Simulation summary

Calculations on a (100) thin film of VTaC2 (thickness ~13 Å, Nb replacing the outermost V atoms) with r2SCAN yield a vacuum work function of 3.5 eV. With r2SCAN, we obtain for the (100) surface of CuIn2AsTe2 (space group I-4m2) (4.4 Å film) an electron affinity χ of 3.9 eV. With MS0, we obtain for WAlO4 (space group C2/m) (remark: doubtful: it includes the strain energy of another functional's geometry) a formation energy from the elements of -2.6 eV/atom. Calculations on BaLa2Zn3(110) (space group P4/mmm) (d_slab = 8.0 Å) with PBEsol yield a vacuum work function of 2.9 eV. Calculations on ordered In0.6Ga0.4P (space group C2) with HSE06 yield a calculated maximum bandgap in the neighbourhood of the Fermi energy of 1.812 eV and a calculated energy gap between occupied and unoccupied states of 1.812 eV. Calculations on a neutral In vacancy (4-fold site) in Sr3In7Ga4 (space group P-1) (28-atom cell) with PBEsol yield a near-Fermi-level density of states (DOS, window half-width ≈ 0.4 eV) of 0.390 states/eV per atom. With HSE06, we obtain for Cu2ZnAlSe4 (space group I-42m) a near-Fermi-level density of states (DOS, window half-width ≈ 0.4 eV) of 0.412 states/eV per atom. With HSE06, we obtain for a neutral cadmium monovacancy (VCd) (site 3 of 3) in Pb4Cd3SnSe8 (space group Pm) (periodic cell with 32 atoms) a calculated maximum bandgap in the neighbourhood of the Fermi energy of 0.575 eV.